{"formula": "Mn2SiTeF6", "sg": "C2", "xc": "r2SCAN+U", "volume [Å³/atom]": 17.0}
{"formula": "Ta2VN5", "sg": "Pbca", "xc": "r2SCAN", "volume [Å³/atom]": 12.2}